Simulation summary

When an added magnesium atom in amorphous SiO₂ of low density (charge state +2, averaged over cells) is calculated with HSE06 on r2SCAN geometries (remark: not checked against measurements; the glass is a bond-switching model), the diffusion barrier for 10 Å of travel starting at the global-minimum site is 1.17 eV. We ran r²SCAN on an O atom (bonded to 3 Ga and 1 Zn; 3.10 Å from the defect) at interstitial H (charge -1; as a hydroxyl; nearest metals Zn at 2.5 Å, Ga at 2.8 Å, In at 2.9 Å, Zn at 3.0 Å and Ga at 3.1 Å) in amorphous InGaZnO4 (cooled at 270 K/ps) (remark: not checked against measurements; a learned potential made the glass; metals trap two of the electrons, and in HSE06 such forms are almost never as stable as charge +1; includes a lasting rearrangement of the glass; without the cell's charged background, about 0.2 eV higher per unit of positive charge; with the core hole its sign may differ) and found that its initial-state O 1s core-level shift (CLS) from the mean O binding energy in the defect-free film is 0.56 eV and its O 1s binding energy shift without final-state effects, relative to the same atom in the absence of the defect is -0.13 eV. When a Hf atom (bonded to 5 O at 2.00 to 2.28 Å and 1 N at 2.12 Å; bonded to the added N; 2.9 Å into the amorphous HfO2 from the electrode's outer plane) at interstitial N (2.1 Å into the amorphous HfO2 from the electrode's outer plane) in a stack of a-HfO₂ and a-SiO₂ between two TiN(001) electrodes (+1.7 O/nm²) is calculated with LAK ΔSCF on r2SCAN geometries (remark: atoms' shifts narrowly missed their lab check; one small model of the interface; includes a wider rearrangement of the stack; without the defect, a final state screened by an electron from the metal, up to 1 eV under the poorly screened one; the frozen core made Hf's shifts 21% too large in test molecules), the XPS binding-energy shift of Hf 4f from the same atom's defect-free value is -0.16 eV. When gaseous RhF6⁻ (anion of: rhodium hexafluoride) is calculated with ωB97M-V//ωB97X-D3(BJ), the spin multiplicity of the ground state is 3. When the reaction Ru(PhEt)(Et-chd) → Ru(PhEt)* + Et-chd (Ru(PhEt)(Et-chd) = (1-ethyl-1,4-cyclohexadiene)(ethylbenzene)ruthenium) on hydroxylated monoclinic ZrO2(-111), with 4.5 bridging OH per nm² (1.33 nm² cell, gas at 10 Pa) is calculated with transition-state theory on rev-vdW-DF2//r2SCAN+rVV10 (remark: not checked against measurements; a structure isn't fully relaxed; with estimated vibrations), the Arrhenius desorption energy E_des of the gaseous product, T = 250 °C is 0.43 eV and the log10 of the rate coefficient for desorption of the gaseous product in s⁻¹ at 250 °C is 10.6. When CHOH(ads) → HCO(ads) + H(ads) on Al-terminated γ-TiAl(110) is calculated with rev-vdW-DF2, the breaking O-H bond distance at the TS is 1.13 Å, the magnitude of the imaginary vibrational wavenumber at the saddle point, slab kept rigid is 455 1/cm, the q_ads(TS), net Bader charge is -1.75 e and the ZPE difference between transition state and initial state is -0.13 eV. We ran GGA-PBEsol on wurtzite-type Al₀.₆₇Sc₀.₃₃N with indium substituted on 8.33% of the cation sites (σ = 0, monodomain, single SQS configuration, Al₂₈Sc₁₆In₄N₄₈) (remark: not checked against measurements) and found that its elastic modulus C11 is 280 GPa, its elastic modulus C12 is 143 GPa, its elastic modulus C13 is 128 GPa, its elastic modulus C33 is 192 GPa and its elastic modulus C44 is 88 GPa. When Rh(cyclo[C(CHCH3)CHCHCHCH]) adsorbed on Rh(111) precovered with 3.0 I per nm² (A = 1.01 nm²) is calculated with RPBE//rev-vdW-DF2 (remark: the same calculation in rev-vdW-DF2 missed its lab check on clean surfaces), the formation energy w.r.t. Rh(s) + CH₄(g) + H₂(g) is 9.00 eV and the E_ads − E_ads(clean surface), positive if weaker is 0.28 eV. We ran B3LYP-D4/C-PCM on the second transition state in the aqueous cleavage of the Si-N bond of Si(OH)3-NH2 (a cluster model of silicon nitride) by OH⁻ with N(CH3)4⁺ (3 further explicit waters, etchant at 1 mol/L, its parts already together, associative path; at this point: H transfer) and found that its length of the Si–N bond to the leaving group is 1.865 Å and its absolute value of the imaginary frequency is 862 1/cm. We ran ωB97M-V//PBE0-D3(BJ) on the gas-phase reaction Mo(CO)5(NMe3) → Mo(CO)4(NMe3) + CO (remark: this method missed its lab check) and found that its bond strength as the dissociation enthalpy at T = 298 K is 139.5 kJ mol⁻¹, its Gibbs energy change on reaction at 298 K and 1 bar is 94 kJ mol⁻¹, its Gibbs energy change on reaction at 500 K and 1 bar is 63 kJ mol⁻¹ and its Gibbs energy change on reaction at 700 K and 1 bar is 32 kJ mol⁻¹. When the dissociative attachment process e + NbOBr → Br + NbO⁻ in the gas phase is calculated with ωB97M-V//ωB97X-D3(BJ) (remark: not checked against measurements), the reaction threshold energy from thermochemistry at 0 K is 2.72 eV. We ran ωB97M-V//ωB97X-D3(BJ) on the gas-phase dissociative ionization e⁻ + BMe3(AsH3) → BMe3 + AsH3⁺ + 2 e⁻ (remark: not checked against measurements) and found that its reaction threshold energy from thermochemistry at 0 K is 9.77 eV. We ran RPBE ΔSCF on r2SCAN+rVV10 geometries on a Cl atom (bonded to 3 Ru of the surface) of reacted BCl3 (split into BCl2 (on O and Ru) and Cl (on Ru)) on Ru(0001) surface with a 1/4 ML p(2×2) oxygen adlayer in hcp hollow sites (coverage 0.99 × 10¹⁴ cm⁻²) (remark: not checked against measurements; other products may be lower) and found that its BE(Cl 2p3/2) + Φ(adsorbate-free surface) − BE(Cl 2p3/2, Cl bonded to B in BCl₃ gas) is -2.92 eV. We ran PBE0-D3(BJ)//ωB97X-D3(BJ) on gaseous Ge2H6 (name: digermane) (remark: not checked against measurements) and found that its adiabatic ionisation potential (AIP) is 9.19 eV. When an isolated Cr⁰–Sn⁰ atom pair (lowest unrestricted SCF solution located) is calculated with scalar-relativistic r2SCAN (remark: spin-contaminated, so the true ground state's may differ), the Nα − Nβ at R = 1.6 Å is 4, the Nα − Nβ at R = 1.8 Å is 4, the Nα − Nβ at R = 2 Å is 4, the Nα − Nβ at R = 2.2 Å is 4 and the Nα − Nβ at R = 2.4 Å is 4. When SiH₃N(CH₃)₂/Mo(111) is calculated with RPBE//rev-vdW-DF2 (remark: the same calculation in rev-vdW-DF2 missed its lab check; some starts fell apart, so it may be short-lived), the adsorption energy, with more negative values meaning stronger binding is -1.17 eV and the formation energy (gas-phase reference states: CH₄, NH₃, SiH₄, H₂) is 0.96 eV. We ran PW6B95-D3(BJ)//ωB97X-D3(BJ) on the protonolysis reaction SiH₂I₂(g) + HCl(g) → SiHClI₂(g) + H₂(g) and found that its enthalpy of reaction at 298 K is -78.6 kJ mol⁻¹. When complex of one indium vacancy and 3 hydrogen atoms near the a-Al₂O₃/a-In₃GaZn₂O₈ interface (depth in a-In₃GaZn₂O₈ = 2.3 Å, relative to interface 1) is calculated with HSE06 (remark: one site in one model; the defect moves or rebonds away from this site; not checked against measurements), the reaction energy for defect passivation using H₂ molecules as source or sink of atoms, Fermi level at the middle of the amorphous In₃GaZn₂O₈ band gap (exothermic negative) is -6.48 eV. We ran r2SCAN+rVV10 on the reaction O-H* + Hf(NO3)4 → O-Hf(NO3)3* + HNO3 on β-Si3N4(0001) with 6.0 OH and 6.0 NH per nm² (1.50 nm² cell) (remark: this method missed its lab check on barriers; the slab has a lower form) and found that its energy of the transition state with respect to the separated reactants is -0.78 eV. We ran ωB97X-D3(BJ) on gaseous BiI3⁺ (doublet, rearranged, cation of: bismuth triiodide) and found that its zero-point energy correction is 0.049 eV. When the reaction [C6H5O3P]H* + MoCl5 → [C6H5O3P]MoCl4* + HCl at a full inhibitor layer of phenylphosphonic acid (bound by PhPO3H2 + OH* → PC6H6O3* + H2O; 3.4 per nm²) on OH-terminated amorphous SiO₂ (4.1 OH nm⁻²) (supercell area of 1.45 nm²) is calculated with optB88-vdW//r2SCAN+rVV10 (remark: not checked against measurements; a chelated product may be lower; one patch of a glass that a learned potential made; the slab has a lower form), the reaction energy between isolated reactants and isolated products is 0.57 eV. We ran r2SCAN+rVV10 on single Mo atom on suspended single-layer GaSe with one V_Se in the top face (at the top of the penetration barrier) (remark: the spin state depends on the k-mesh; the top is a crossing of two electronic states) and found that its Hirshfeld magnetic moment of Mo is 3.87 μ_B and its total spin moment of the cell is 2 μ_B. When a (001)-oriented SrRuO₃/P4mm-BaTiO₃/SrRuO₃ heterostructure with SrO-terminated electrodes under short-circuit boundary conditions (13 cation planes thick, ending in TiO2, cubic perovskite SrRuO3 strained to fit the film, abrupt single-domain model, planes counted from the interface that the polarization points away from) is calculated with r2SCAN+rVV10 (remark: not checked against measurements), the out-of-plane polar cation–anion displacement δz in cation plane 1 is 0.08 Å, the out-of-plane polar cation–anion displacement δz in cation plane 2 is 0.05 Å, the out-of-plane polar cation–anion displacement δz in cation plane 3 is 0.06 Å, the out-of-plane polar cation–anion displacement δz in cation plane 4 is 0.05 Å, the out-of-plane polar cation–anion displacement δz in cation plane 5 is 0.07 Å and the out-of-plane polar cation–anion displacement δz in cation plane 6 is 0.05 Å. When the gas-phase reaction BH2(NMe2) → BH + HNMe2 is calculated with transition-state theory on PBE0-D3(BJ) (remark: not checked against measurements; the saddle lies below the separated products), the common logarithm of the unimolecular rate coefficient in the high-pressure limit (s⁻¹), 200 °C is -40.5, the common logarithm of the unimolecular rate coefficient in the high-pressure limit (s⁻¹), 300 °C is -30.3 and the common logarithm of the unimolecular rate coefficient in the high-pressure limit (s⁻¹), 400 °C is -23.1.